First-principles data

crystal; space group; system; theory; remark; result
rhombohedral Ti4W4C5; R3m, no. 160; Hf_Ti (3-fold site), 1-in-8 replacement; r²SCAN; -; average DOS within approximately ±0.4 eV of the Fermi level 0.440 states/eV per atom
monoclinic SnGe2; Cm, no. 8; Si_Sn (next to 1 Ge and 3 Sn), 1-in-12 replacement; PBEsol; doubtful: the average over energy may be far from the value at the Fermi level itself, and can even change the other way; average DOS within approximately ±0.4 eV of the Fermi level 0.117 states/eV per atom
triclinic CoPd2Ge5Sb3; P1, no. 1; -; r²SCAN; -; average DOS within approximately ±0.4 eV of the Fermi level 0.354 states/eV per atom
tetragonal YZnGa5; P4/mmm, no. 123; neutral Vac_Zn, 28 atoms/cell; HSE06; -; average DOS within approximately ±0.4 eV of the Fermi level 0.294 states/eV per atom
tetragonal ZrCuGaGe; P4/nmm, no. 129; Zn_Cu, 1-in-8 replacement; PBEsol; -; average DOS within approximately ±0.4 eV of the Fermi level 0.472 states/eV per atom
hexagonal ruthenium(III) iodide (RuI3); P6_3/mcm, no. 193; Mn_Ru, 1-in-6 replacement; GAM; -; "average DOS within approximately ±0.4 eV of the Fermi level 0.978 states/eV per atom; DOS spin polarization near EF 8.08 %; net spin magnetic moment per cell 4.643 μB; maximum spin magnetic moment on a single atom 4.144 μB"
Ta2CrS6; C2/m; neutral S vacancy (next to 2 Cr and 1 Ta), 36-atom cell; HSE06; -; "average DOS within approximately ±0.4 eV of the Fermi level 0.169 states/eV per atom; DOS spin polarization near EF -15.59 %; net spin magnetic moment per cell 10.93 μB; maximum spin magnetic moment on a single atom 3.187 μB"
tetragonal TiMnCu4Ga2; P4/mmm, no. 123; -; LDA; -; "average DOS within approximately ±0.4 eV of the Fermi level 0.392 states/eV per atom; DOS spin polarization near EF 4.93 %; maximum spin magnetic moment on a single atom 3.392 μB"
tetragonal CaPt3Si; I4mm, no. 107; neutral O_i, 25 atoms/cell; r²SCAN; -; average DOS within approximately ±0.4 eV of the Fermi level 0.249 states/eV per atom
RhNi; I41/amd; neutral H interstitial, 36-atom cell; HSE06; -; average DOS within approximately ±0.4 eV of the Fermi level 0.851 states/eV per atom
orthorhombic copper germanium sulfide (Cu2GeS3); Imm2, no. 44; Si_Cu, 25% Si doping; HSE06; -; average DOS within approximately ±0.4 eV of the Fermi level 0.220 states/eV per atom
tetragonal In6GaBi; P4/mmm, no. 123; Mg_In (next to 4 Ga and 8 In), 1-in-24 replacement; LDA; -; average DOS within approximately ±0.4 eV of the Fermi level 0.430 states/eV per atom
trigonal HfMo3Se2Te6; P3m1, no. 156; Br_Te (site 6 of 6), 1-in-24 replacement; rVV10; -; average DOS within approximately ±0.4 eV of the Fermi level 0.272 states/eV per atom
rhombohedral Ag3O2; R-3m, no. 166; -; r²SCAN; -; average DOS within approximately ±0.4 eV of the Fermi level 0.541 states/eV per atom
tetragonal Mg3HfNi4; P4/mmm, no. 123; -; PBEsol; -; average DOS within approximately ±0.4 eV of the Fermi level 0.598 states/eV per atom
hexagonal Hf3Zr3In; P6_3/m, no. 176; neutral B_i, 28 atoms/cell; MS-PBEl; -; average DOS within approximately ±0.4 eV of the Fermi level 0.939 states/eV per atom
tetragonal HfPdZn4; P4/mmm, no. 123; neutral Pd_Zn (8-fold site), 24 atoms/cell; r²SCAN; -; average DOS within approximately ±0.4 eV of the Fermi level 0.441 states/eV per atom
cubic Fe5Al8; I-43m, no. 217; -; r²SCAN; -; "average DOS within approximately ±0.4 eV of the Fermi level 0.352 states/eV per atom; DOS spin polarization near EF -36.51 %; maximum spin magnetic moment on a single atom 2.149 μB"
cubic ScTaAl4; F-43m, no. 216; -; LDA; -; average DOS within approximately ±0.4 eV of the Fermi level 0.326 states/eV per atom
Y2Pd5Si2; P4/mmm; As substituting for Si, 1 in 8; PBEsol; -; average DOS within approximately ±0.4 eV of the Fermi level 0.328 states/eV per atom
monoclinic Ge7C; Pm, no. 6; P_Ge (site 3 of 7), 1-in-28 replacement; r²SCAN; -; average DOS within approximately ±0.4 eV of the Fermi level 0.117 states/eV per atom
Mn5Si3-type Zr5Si3; -; Ir_Zr (8-fold site), 1-in-20 replacement; BLYP; -; average DOS within approximately ±0.4 eV of the Fermi level 0.627 states/eV per atom
orthorhombic TaMo2Si6; C222, no. 21; neutral Vac_Mo, 36 atoms/cell; r2SCAN+SOC; -; average DOS within approximately ±0.4 eV of the Fermi level 0.291 states/eV per atom
tetragonal Pd2CuAl4; P4/mmm, no. 123; -; HSE06; -; average DOS within approximately ±0.4 eV of the Fermi level 0.257 states/eV per atom
rhombohedral Hf2InN; R3m, no. 160; -; HSE06; -; average DOS within approximately ±0.4 eV of the Fermi level 0.296 states/eV per atom
cubic TaCo4Ag; F-43m, no. 216; neutral Ag_Ta, 24 atoms/cell; PBEsol; -; "average DOS within approximately ±0.4 eV of the Fermi level 1.300 states/eV per atom; DOS spin polarization near EF -51.61 %; net spin magnetic moment per cell 17.45 μB; maximum spin magnetic moment on a single atom 1.246 μB"
Zr5TaGe4; P4/m; neutral Zr vacancy (4-fold site), 30-atom cell; LAK; -; average DOS within approximately ±0.4 eV of the Fermi level 0.530 states/eV per atom
monoclinic Ag2Al; Cm, no. 8; neutral Al_Ag (site 4 of 4), 36 atoms/cell; HSE06; -; average DOS within approximately ±0.4 eV of the Fermi level 0.237 states/eV per atom
V3B2; P4/mbm; -; LDA; -; average DOS within approximately ±0.4 eV of the Fermi level 0.412 states/eV per atom
hexagonal Nb6CN5; P-6m2, no. 187; P_N (site 2 of 3), 1-in-20 replacement; r2SCAN+rVV10; -; average DOS within approximately ±0.4 eV of the Fermi level 0.284 states/eV per atom
triclinic Y3Zn4Al7; P-1, no. 2; neutral Vac_Zn (9-fold site), 28 atoms/cell; TASK; -; average DOS within approximately ±0.4 eV of the Fermi level 0.333 states/eV per atom
trigonal InB2P2As; P3m1, no. 156; Se_As, 1-in-4 replacement; r²SCAN; -; average DOS within approximately ±0.4 eV of the Fermi level 0.179 states/eV per atom